First-principles data

r2SCAN+rVV10 predicts that monoclinic CsHBrF [Pm] has a dNN(H–F) of 0.99 Å, a dNN(H–Br) of 1.96 Å and a dNN(Cs–F) of 3.13 Å.